First-principles data

PBEsol run on TiHfSi4 [P21/m, no. 11] finished: lattice constant a = 7.166 Å, lattice constant b = 3.596 Å, lattice constant c = 7.182 Å, density = 6.277 g/cm³, mean distance to the nearest neighbour = 2.517 Å, β of the conventional cell = 104.4 °
PBE run on Pb2SSe [Pm], As substituting for Se, 25% As (remark: doubtful) finished: net spin moment of the cell = 0.368 μB, largest spin moment on one atom = 0.070 μB
PBEsol+SOC run on Ti7ZrN4 [Amm2, no. 38], neutral vacancy on the N sublattice (V_{N}) (site 1 of 3), 24 atoms per supercell, pure elements as reference (remark: doubtful: it includes the strain energy of another functional's geometry) finished: formation energy = 4.7 eV
PBEsol run on In3ScO6 [R3, no. 146], Cd-on-In substitution (Cd_{In}) (site 2 of 3), on 1 of 12 sublattice sites finished: net spin moment of the cell = 0.999 μB, largest spin moment on one atom = 0.100 μB
PBE run on AlNiPtAs [Pmn21, no. 31] finished: volume = 15 Å³/atom
HSE06@PBE run on GaAl3P2N2 [Cmc21, no. 36] finished: calculated band gap = 1.0 eV
RPBE run on HgSr [Pm-3m, no. 221], (110) slab, 5.7 Å thin film finished: density of states within about 0.2 eV of the Fermi level = 0.443 states/eV per atom
PBE+D3 run on PbSiN2 [P3m1, no. 156], 2D slab, 1L (remark: doubtful) finished: ionization potential = 5.9 eV
r2SCAN run on Al3Ga3As4Sb2 [Cm] finished: mean distance from Al to its 4 nearest neighbours = 2.529 Å, mean distance from Ga to its 4 nearest neighbours = 2.527 Å
PBE run on TiNbCN [R3m], (11-20) surface, 9.3 Å film finished: mean distance to the nearest neighbour = 2.088 Å, distance between the film's outermost nuclei = 7.776 Å, shortest distance between two atoms = 1.981 Å
PBEsol run on W3CrTa4N8 [P3m1, no. 156] finished: calculated band gap = 0.0 eV
SevenNet-l3i5 (machine-learned potential) run on CdCaS2O8 [Amm2, no. 38], (010) slab, 6.9 Å thin film finished: surface energy = 0.2 J/m2
r2SCAN run on WTeS [C2/m, no. 12], 2D slab, 1L finished: electron effective mass = 0.59 m_e
revPBE+D3(BJ) run on CdCaF4 [P4/mmm, no. 123], (101) slab, 12.7 Å thin film finished: electron affinity = 3.7 eV
PBE0@PBE run on MgZnSe2 [P3m1], (11-20) surface, 4.1 Å film finished: calculated band gap = 4.6 eV
MACE-MPA-0 (machine-learned potential) run on Zr2HO3 [Pn-3m, no. 224] (remark: doubtful: the cell and its end members may not have kept one structure) finished: energy of mixing from ZrH2 and ZrO2 in the Fm-3m structure = 67.39 meV/atom
LDA run on Al6NP2As3 [Cm, no. 8] finished: electron effective mass = 0.18 m_e
SevenNet-l3i5 (machine-learned potential) run on TiZrPb2O6 [Amm2, no. 38], (010) slab, 4.0 Å thin film finished: surface energy = 0.9 J/m2
PET-MAD-S 1.6 (machine-learned potential) run on Sc2Lu2As3P [I4/mmm, no. 139] finished: volume = 21 Å³/atom
PBE run on H2P2ZrO6, neutral vacancy on the P sublattice (V_{P}) in a sheet, 33-site supercell finished: height between the outermost atoms = 6.109 Å, mean outward shift of the defect site's first shell of neighbours = -0.474 Å, largest shift of a host atom = 1.584 Å
RPBE run on Zn4ScNaN4 [P2/m, no. 10], neutral vacancy on the Zn sublattice (V_{Zn}) (4-fold site), 30-site supercell (remark: doubtful: the moment doesn't fit the electron count, so bands are partly filled on this k-mesh) finished: net spin moment of the cell = 0.823 μB, largest spin moment on one atom = 0.386 μB
PBEsol run on Ni2HfSi2 [I4/mmm, no. 139], (100) slab, 7.4 Å thin film finished: surface energy = 2.5 J/m2
HSE03 run on Al2Ga2PNSb2 [P2, no. 3] finished: calculated band gap = 0.0 eV
PBEsol run on Al2PtTa [Pmc21, no. 26], (010) slab, 11.3 Å thin film finished: surface energy = 2.5 J/m2